We ran r2SCAN on an O vacancy near the interface of GeO2 on Ge(110) (0.3 Å into the amorphous GeO2 from interface 1, at a site bonded to 2 Ge) (remark: one site in one model; one charge is only metastable; the carrier is trapped on other atoms nearby; a charge may be bound only by the small cell; the same calculation in HSE06 missed its lab check) and found that its transition level above valence band of Ge (-1/-2) is -0.53 eV.